{"formula": "sodium hydrosulfide (NaSH)", "sg": "Imm2", "xc": "r2SCAN+rVV10", "electron effective mass for density of states calculations [m_0]": 0.86, "effective electron mass mn* in the direction of lowest mass [m_0]": 0.19, "m*e along the heaviest axis [m_0]": 1.90, "CB to CB+1 separation ΔE at the CBM k-point [eV]": 1.91, "m*_DOS,h [m_0]": 2.75, "smallest principal effective mass of holes [m_0]": 0.85}